DFT results

1. Sc2InGaN4 [Pmm2]: PET-OMat-S (machine-learned potential) (remark: doubtful: the cell and its end members may not have kept one structure) energy of mixing from ScInN2 and ScGaN2 in the Pmmn structure 28.95 meV/atom